the reaction Ni(tmeda)(CH3)Cl* → Ni(tmeda)Cl* + CH3* on Ni(111) (tmeda: tetramethylethylenediamine) was studied in rev-vdW-DF2 (remark: this method missed its lab check; the barrier may be far too high, as the path may not begin at the reactant's lowest pose; the saddle is mainly another motion than the bond's breaking; further bonds break past the saddle), where its activation barrier from the adsorbed reactant equals 0.67 eV.
Within harmonic transition-state theory on RPBE//rev-vdW-DF2, AlI$_{3}$* dissociation to AlI$_{2}$* and I* on the Al/Co-terminated CoAl(110) surface at a preadsorbed CO coverage of 6.6 nm⁻² (0.91 nm² surface supercell) (remark: the saddle has no imaginary mode on a rigid slab; the layer rearranges into a higher form than its reference, and a lower one may exist; may be too fast, as any rise to the separated fragments isn't counted) is found to have a log10 of the reaction probability per collision from the gas (300 °C, if the layer doesn't block it) of -18.6.